With r2SCAN+rVV10, we obtain for the ligand transfer F* + SiCl4 → Cl* + SiFCl3, which hands Cl to a top Zr atom (originally bonded to 6 F; already with 2 Cl in place of as many F) on β-ZrF4 (100) facet (1.54 nm² cell) (remark: this method missed its lab check on barriers) an activation barrier (from the adsorbed state) of 1.56 eV, a transition-state energy (relative to the separated reactants) of 1.00 eV and a reverse barrier (from the adsorbed products) of 0.78 eV.